Calculations on vacancy-assisted germanium migration in Al3Ru2 [I4/mmm, tetragonal] (at an Al lattice site with a paired Al vacancy, rich limits bounded by the pure elements or by spontaneously forming vacancies, no competing compounds included) with optB86b-vdW on r²SCAN geometries (remark: the same calculation in r2SCAN missed its lab check; an upper bound; diffusion in real samples may be far faster) yield an activation energy for diffusion including vacancy formation in the ruthenium-rich limit of 2.61 eV and an activation energy for diffusion including vacancy formation in the aluminum-rich limit of 3.72 eV. With RPBE on r²SCAN geometries, we obtain for vacancy-assisted lithium migration in Al [Fm-3m, cubic] (replacing aluminum, with an aluminum-site vacancy as its partner) (remark: the same calculation in r2SCAN missed its lab check on differences between solutes) an activation energy of diffusion with equilibrium vacancies of 1.23 eV and a diffusion activation energy at constant vacancy concentration of 0.68 eV. Calculations on Ir migration by the vacancy mechanism in TaSi2 [P6222] (on Si's site, paired with a vacancy of Si, rich limits set by the pure elements or spontaneous vacancies, ignoring other compounds) with r2SCAN (remark: this method missed its lab check; diffusion in real samples may be far faster) yield an activation energy for diffusion including vacancy formation in the tantalum-rich limit of 1.92 eV and an activation energy for diffusion including vacancy formation in the silicon-rich limit of 2.61 eV. With PBEsol on r²SCAN geometries, we obtain for Pd migration by the vacancy mechanism in ZrSi2 [Cmcm] (on Si's site, paired with a vacancy of Si, axes c < a < b, rich limits set by the pure elements or spontaneous vacancies, ignoring other compounds) (remark: the same calculation in r2SCAN missed its lab check; diffusion in real samples may be far faster) an activation energy for diffusion including vacancy formation in the zirconium-rich limit of 1.75 eV and an activation energy for diffusion including vacancy formation in the silicon-rich limit of 2.89 eV. Calculations on vacancy-assisted zinc migration in Ta2N [P-31m, trigonal] (at a Ta lattice site with a paired Ta vacancy, rich limits bounded by the pure elements or by spontaneously forming vacancies, no competing compounds included) with r2SCAN (remark: this method missed its lab check; diffusion in real samples may be far faster) yield an activation energy for diffusion including vacancy formation in the tantalum-rich limit of 5.93 eV and an activation energy for diffusion including vacancy formation in the nitrogen-rich limit of 4.39 eV. With r2SCAN, we obtain for vacancy-assisted calcium migration in AlTa2C [P63/mmc, hexagonal] (starting from Ca_Al + V_Al, lowest-energy pair with Ca moved to the Ta site) (remark: this method missed its lab check; an upper bound; diffusion in real samples may be far faster) an activation energy for diffusion including the vacancy formation energy relative to bulk aluminum of 3.79 eV. With RPBE on r²SCAN geometries, we obtain for vacancy-assisted cadmium migration in TaN [P-6m2, hexagonal] (at a Ta lattice site with a paired Ta vacancy, rich limits bounded by the pure elements or by spontaneously forming vacancies, no competing compounds included) (remark: the same calculation in r2SCAN missed its lab check; diffusion in real samples may be far faster) an activation energy for diffusion including vacancy formation in the tantalum-rich limit of 5.86 eV and an activation energy for diffusion including vacancy formation in the nitrogen-rich limit of 3.97 eV. Calculations on vacancy-assisted cadmium migration in TiB2 [P6/mmm, hexagonal] (at a Ti lattice site with a paired Ti vacancy, rich limits bounded by the pure elements or by spontaneously forming vacancies, no competing compounds included) with PBEsol on r²SCAN geometries (remark: the same calculation in r2SCAN missed its lab check; may not be converged with the cell's size; diffusion in real samples may be far faster) yield an activation energy for diffusion including vacancy formation in the titanium-rich limit of 11.06 eV and an activation energy for diffusion including vacancy formation in the boron-rich limit of 7.67 eV. With optB86b-vdW on r²SCAN geometries, we obtain for vacancy-assisted potassium migration in Re [P63/mmc, hexagonal] (replacing rhenium, with a rhenium-site vacancy as its partner) (remark: the same calculation in r2SCAN missed its lab check on differences between solutes; may not be converged with the cell's size) an activation energy of diffusion with equilibrium vacancies of 3.90 eV and a diffusion activation energy at constant vacancy concentration of 0.57 eV. Calculations on Pd migration by the vacancy mechanism in RuSi [Pm-3m] (on Ru's site, paired with a vacancy of Ru, rich limits set by the pure elements or spontaneous vacancies, ignoring other compounds) with PBEsol on r²SCAN geometries (remark: the same calculation in r2SCAN missed its lab check; may not be converged with the cell's size; an upper bound; diffusion in real samples may be far faster) yield an activation energy for diffusion including vacancy formation in the ruthenium-rich limit of 5.05 eV and an activation energy for diffusion including vacancy formation in the silicon-rich limit of 4.13 eV. Calculations on vacancy-assisted osmium migration in AlRh [Pm-3m, cubic] (at a Rh lattice site with a paired Rh vacancy, rich limits bounded by the pure elements or by spontaneously forming vacancies, no competing compounds included) with r2SCAN (remark: this method missed its lab check; diffusion in real samples may be far faster) yield an activation energy for diffusion including vacancy formation in the rhodium-rich limit of 6.65 eV and an activation energy for diffusion including vacancy formation in the aluminum-rich limit of 4.86 eV. Calculations on vacancy-assisted silver migration in AlSc [Pm-3m, cubic] (at a Sc lattice site with a paired Sc vacancy, rich limits bounded by the pure elements or by spontaneously forming vacancies, no competing compounds included) with PBEsol on r²SCAN geometries (remark: the same calculation in r2SCAN missed its lab check; the whole cell distorts, so it may depend on the cell's size; an upper bound; diffusion in real samples may be far faster) yield an activation energy for diffusion including vacancy formation in the scandium-rich limit of 2.84 eV and an activation energy for diffusion including vacancy formation in the aluminum-rich limit of 1.91 eV. Calculations on Pt migration by the vacancy mechanism in MoP [P-6m2] (on Mo's site, paired with a vacancy of Mo, rich limits set by the pure elements or spontaneous vacancies, ignoring other compounds) with RPBE on r²SCAN geometries (remark: the same calculation in r2SCAN missed its lab check; a structure wasn't relaxed in its final electronic state; a saddle isn't fully relaxed; an upper bound; diffusion in real samples may be far faster) yield an activation energy for diffusion including vacancy formation in the molybdenum-rich limit of 5.42 eV and an activation energy for diffusion including vacancy formation in the phosphorus-rich limit of 4.17 eV. Calculations on vacancy-assisted scandium migration in TiC [Fm-3m, cubic] (at a Ti lattice site with a paired Ti vacancy, rich limits bounded by the pure elements or by spontaneously forming vacancies, no competing compounds included) with RPBE on r²SCAN geometries (remark: the same calculation in r2SCAN missed its lab check; an upper bound; a lower path may be missing; diffusion in real samples may be far faster) yield an activation energy for diffusion including vacancy formation in the titanium-rich limit of 9.65 eV and an activation energy for diffusion including vacancy formation in the carbon-rich limit of 9.15 eV. With r2SCAN, we obtain for vacancy-assisted potassium migration in Ti [P63/mmc, hexagonal] (replacing titanium, with a titanium-site vacancy as its partner) (remark: this method missed its lab check on differences between solutes; a structure wasn't relaxed in its final electronic state) an activation energy of diffusion with equilibrium vacancies of 2.42 eV and a diffusion activation energy at constant vacancy concentration of 0.08 eV. Calculations on Au migration by the vacancy mechanism in Ti3SiC2 [P63/mmc] (on Si's site, paired with a vacancy of Si) with RPBE on r²SCAN geometries (remark: the same calculation in r2SCAN missed its lab check; diffusion in real samples may be far faster) yield an activation energy for diffusion including the vacancy formation energy relative to bulk silicon of 2.54 eV. Calculations on vacancy-assisted hafnium migration in AlOs [Pm-3m, cubic] (initial Hf substitution on the Os sublattice with an Os vacancy, most stable pair places Hf on an Al site, chemical-potential bounds set by the pure elements or zero vacancy formation energy, no other compounds considered) with PBEsol on r²SCAN geometries (remark: the same calculation in r2SCAN missed its lab check; an upper bound; diffusion in real samples may be far faster) yield an activation energy for diffusion including vacancy formation in the osmium-rich limit of 4.35 eV and an activation energy for diffusion including vacancy formation in the aluminum-rich limit of 3.64 eV. Calculations on vacancy-assisted lithium migration in NbSi2 [P6222, hexagonal] (at a Si lattice site with a paired Si vacancy, rich limits bounded by the pure elements or by spontaneously forming vacancies, no competing compounds included) with r2SCAN (remark: this method missed its lab check; diffusion in real samples may be far faster) yield an activation energy for diffusion including vacancy formation in the niobium-rich limit of 2.37 eV and an activation energy for diffusion including vacancy formation in the silicon-rich limit of 3.17 eV. Calculations on Sn migration by the vacancy mechanism in RuTi [Pm-3m] (on Ru's site, paired with a vacancy of Ru, rich limits set by the pure elements or spontaneous vacancies, ignoring other compounds) with PBEsol on r²SCAN geometries (remark: the same calculation in r2SCAN missed its lab check; a structure wasn't relaxed in its final electronic state; an upper bound; diffusion in real samples may be far faster) yield an activation energy for diffusion including vacancy formation in the ruthenium-rich limit of 6.74 eV and an activation energy for diffusion including vacancy formation in the titanium-rich limit of 5.23 eV. With RPBE on r²SCAN geometries, we obtain for vacancy-assisted beryllium migration in Al3Ti [I4/mmm, tetragonal] (at an Al lattice site with a paired Al vacancy, rich limits bounded by the pure elements or by spontaneously forming vacancies, no competing compounds included) (remark: the same calculation in r2SCAN missed its lab check; diffusion in real samples may be far faster) an activation energy for diffusion including vacancy formation in the titanium-rich limit of 2.78 eV and an activation energy for diffusion including vacancy formation in the aluminum-rich limit of 3.29 eV. Calculations on Bi migration by the vacancy mechanism in ZrB2 [P6/mmm] (on Zr's site, paired with a vacancy of Zr, rich limits set by the pure elements or spontaneous vacancies, ignoring other compounds) with optB86b-vdW on r²SCAN geometries (remark: the same calculation in r2SCAN missed its lab check; may not be converged with the cell's size; an upper bound; diffusion in real samples may be far faster) yield an activation energy for diffusion including vacancy formation in the zirconium-rich limit of 10.24 eV and an activation energy for diffusion including vacancy formation in the boron-rich limit of 7.08 eV. With optB86b-vdW on r²SCAN geometries, we obtain for vacancy-assisted rhenium migration in AlRu [Pm-3m, cubic] (initial Re substitution on the Ru sublattice with an Ru vacancy, most stable pair places Re on an Al site, chemical-potential bounds set by the pure elements or zero vacancy formation energy, no other compounds considered) (remark: the same calculation in r2SCAN missed its lab check; an upper bound; diffusion in real samples may be far faster) an activation energy for diffusion including vacancy formation in the ruthenium-rich limit of 3.80 eV and an activation energy for diffusion including vacancy formation in the aluminum-rich limit of 2.54 eV. With PBEsol on r²SCAN geometries, we obtain for vacancy-assisted zinc migration in Al3Ni2 [P-3m1, trigonal] (at a Ni lattice site with a paired Ni vacancy, rich limits bounded by the pure elements or by spontaneously forming vacancies, no competing compounds included) (remark: the same calculation in r2SCAN missed its lab check; an upper bound; diffusion in real samples may be far faster) an activation energy for diffusion including vacancy formation in the nickel-rich limit of 4.78 eV and an activation energy for diffusion including vacancy formation in the aluminum-rich limit of 3.23 eV. Calculations on vacancy-assisted osmium migration in Ta [Im-3m, cubic] (replacing tantalum, with a tantalum-site vacancy as its partner) with r2SCAN (remark: this method missed its lab check on differences between solutes) yield an activation energy of diffusion with equilibrium vacancies of 5.20 eV and a diffusion activation energy at constant vacancy concentration of 2.03 eV.